DFT results

We ran r²SCAN on orthorhombic iron disilicide (space group No. 64) and found that its computed least direct gap is 1.02 eV. Measurements on it find a smallest direct gap of 0.85 eV (β).
We ran r2SCAN0 on Ba2Hg(BO3)2 (space group C2/m) and found that its computed least direct gap is 4.69 eV, its density is 6.45 g/cm³ and its energy above competing phases is 36 meV/atom.
When orthorhombic FKO$_{10}$V$_4$ (space group No. 36) is calculated with HSE06, the computed least direct gap is 3.02 eV.
We ran HSE06 on cubic Pd$_3$Sb$_4$Zr$_3$ (space group No. 220) and found that its computed least direct gap is 1.12 eV and its computed band gap with spin-orbit coupling is 0.75 eV.
We ran r2SCAN+rVV10 on NH4In4I5 (space group Cmm2) and found that its computed least direct gap is 1.79 eV.
When orthorhombic nitrosyl fluoride (space group No. 62) is calculated with HSE06, the computed least direct gap is 4.73 eV.
We ran HSE06 on Na4GaAlTa2O10 (space group Cc) and found that its computed least direct gap is 4.29 eV.
When cubic Mg$_4$SSe$_3$ (space group No. 215) is calculated with HSE06, the computed least direct gap is 3.72 eV and the computed band gap with spin-orbit coupling is 3.60 eV.
When monoclinic Li$_2$NiO$_4$Sn (space group No. 10) is calculated with r2SCAN+U, the computed least direct gap is 2.83 eV.
When orthorhombic C$_4$Mg$_5$W (space group No. 59) is calculated with r2SCANh, the computed least direct gap is 2.17 eV, the computed band gap with spin-orbit coupling is 2.16 eV, the density is 4.29 g/cm³ and the energy above competing phases is 107 meV/atom.
We ran HSE06 on MgGa2GeSb4 (space group I-42m) and found that its computed least direct gap is 0.76 eV.
We ran HSE06 on tetragonal F$_4$GaH$_2$K$_2$Na (space group No. 139) and found that its computed least direct gap is 6.94 eV and its computed band gap with spin-orbit coupling is 6.94 eV.
We ran HSE06 on monoclinic titania (space group No. 10) and found that its computed least direct gap is 3.96 eV. Experimentally, TiO2 (anatase, I41/amd) has a smallest direct gap of 3.5 eV.
We ran r2SCAN+rVV10 on orthorhombic rhenium dioxide and found that its computed least direct gap is 0.59 eV.
We ran r2SCAN+U on CdZn3Ni4Pd2Pt2O16 (space group Pmm2) and found that its computed least direct gap is 0.49 eV and its computed band gap with spin-orbit coupling is 0.20 eV.
When Al2Mo3O12 (space group Pbcn) is calculated with HSE06, the computed least direct gap is 5.34 eV and the computed band gap with spin-orbit coupling is 5.28 eV.